Calculated properties

crystal & symmetry & theory & remark & E$_{FM}$ − E$_{AFM}$ for the lowest antiparallel configuration (RPA) [meV per magnetic atom] \\
\hline
orthorhombic CuC$_{4}$H$_{4}$O$_{4}$·H$_{2}$O & Pmn2$_{1}$, orthorhombic & derived from the RPA on the spins' coupling (on r²SCAN+U's orbitals) & too small to rank the orders & 0.0 \\
Fe2TiO5 & Cmcm & derived from the RPA on the spins' coupling (on r²SCAN+U's orbitals) & - & 113 \\
Li2Fe5Si5O16 & P1 & derived from the RPA on the spins' coupling (on r²SCAN+U's orbitals) & - & 14 \\
orthorhombic AgCoPO$_{4}$ & Pnma, orthorhombic & derived from the RPA on the spins' coupling (on r²SCAN+U's orbitals) & - & 5.7 \\